Calculated properties

## Cr₂MoN₄Nb in P3m1, No. 156, C incorporated on the N sublattice (next to 3 Cr and 3 Nb), 1/16 substitution
HSE06 hybrid DFT results
remark: doubtful: it includes the strain energy of another functional's geometry
substitutional energy: 1.0 eV

## FeS₆Ta₃ in P6₃22, No. 182, Co incorporated on the Fe sublattice, 1/4 substitution
DFT (PBEsol) results
substitutional energy: 0.2 eV

## tin disulfide in R-3m, No. 166, Ge incorporated on the Sn sublattice (site 1 of 2), 1/12 substitution
rev-vdW-DF2 results
substitutional energy: 0.6 eV

## O₄Sn₂Ti in P4₂/mbc, No. 135, Cd incorporated on the Ti sublattice, 1/4 substitution
r2SCAN meta-GGA results
remark: doubtful: it includes the strain energy of another functional's geometry
substitutional energy: 6.9 eV

## FeGa in R-3m, No. 166, Si incorporated on the Ga sublattice (site 1 of 3), 1/13 substitution
PET-OMat-S (machine-learned potential) results
substitutional energy: -0.8 eV

## Ag₆SrZn₆ in C2/m, No. 12, Au incorporated on the Zn sublattice (site 1 of 2), 1/12 substitution
SOGGA results
remark: doubtful: it includes the strain energy of another functional's geometry
substitutional energy: -0.4 eV

## AlFeGe in I4mm, No. 107, Sn incorporated on the Ge sublattice, 1/9 substitution
PET-OMat-S (machine-learned potential) results
substitutional energy: 0.9 eV

## AuGa₄Y₂Zn₃ in C222, No. 21, Cd incorporated on the Ga sublattice (site 1 of 3), 1/12 substitution
HSE06 hybrid DFT results
substitutional energy: 0.4 eV

## CdPb₄Te₅ in C2/m, No. 12, Bi incorporated on the Pb sublattice (site 2 of 2), 1/12 substitution
SCAN+rVV10 results
remark: doubtful: it includes the strain energy of another functional's geometry
substitutional energy: 0.9 eV

## CaO₄Tl₂ in Cmcm, No. 63, Mg incorporated on the Ca sublattice, 1/6 substitution
rev-vdW-DF2 results
remark: doubtful: it includes the strain energy of another functional's geometry
substitutional energy: 1.9 eV

## Ag₃AuSc₂ in P4mm, No. 99, Ga incorporated on the Au sublattice, 1/4 substitution
r2SCAN meta-GGA results
remark: doubtful
substitutional energy: 0.8 eV

## Al₃GaP₂Sb₂ in Cm, No. 8, Sn incorporated on the Sb sublattice (site 2 of 2), 1/12 substitution
DFT-LDA results
remark: doubtful: it includes the strain energy of another functional's geometry
substitutional energy: 0.9 eV

## Ni5InP in P4/mmm, Sb substituting for P, 1 in 4
r2SCAN meta-GGA results
substitutional energy: 2.5 eV

## Sb₅Sc₈Sn in I-4, No. 82, Bi incorporated on the Sb sublattice (site 1 of 2), 1/10 substitution
r2SCAN+SOC results
remark: doubtful: it includes the strain energy of another functional's geometry
substitutional energy: 0.7 eV

## Sc3Ni2In4 in P-6, Pb substituting for In (11-fold site), 1 in 12
PET-OMat-S (machine-learned potential) results
substitutional energy: 0.4 eV

## AlAs₃Ga₂ in I-4m2, No. 119, Ge incorporated on the Ga sublattice, -1.2% (001) epitaxial strain, dopant fraction 1/10
DFT (PBEsol) results
substitutional energy: 1.4 eV

## HfTe5 in Cmcm, Bi substituting for Hf, 1 in 6
vdW-DF3-opt1 results
remark: doubtful
substitutional energy: 3.3 eV

## In3PSb2 in P3m1, Sn substituting for P (site 2 of 2), 1 in 6
r2SCAN meta-GGA results
substitutional energy: 0.8 eV

## tetra-auricupride (AuCu), In incorporated on the Cu sublattice, 1/16 substitution
DFT (PBEsol) results
remark: doubtful: it relaxed to a cell whose proportions differ from the given one's by over 8%
substitutional energy: 0.0 eV

## ordered CdS₀.₇₅Se₀.₂₅ in P-4m2, No. 115, In incorporated on the Cd sublattice (next to 2 S and 2 Se), 1/16 substitution
HSE06 hybrid DFT results
substitutional energy: 1.1 eV

## L10 manganese aluminum, Sb incorporated on the Mn sublattice, 1/16 substitution
DFT (PBEsol) results
substitutional energy: 2.2 eV

## AlMo₅Nb₆ in C2/m, No. 12, Ti incorporated on the Nb sublattice (next to 2 Al, 6 Mo and 6 Nb), 1/12 substitution
r2SCAN+SOC results
remark: doubtful: it includes the strain energy of another functional's geometry
substitutional energy: -0.1 eV

## Al₃RhTa₂ in P6₃/mmc, No. 194, Nb incorporated on the Ta sublattice, 1/12 substitution
r2SCAN-L results
remark: doubtful: it includes the strain energy of another functional's geometry
substitutional energy: -0.1 eV

## AlHfPd₆ in P4/mmm, No. 123, Ag incorporated on the Pd sublattice (next to 4 Hf and 8 Pd), 1/24 substitution
HSE06 hybrid DFT results
substitutional energy: 1.0 eV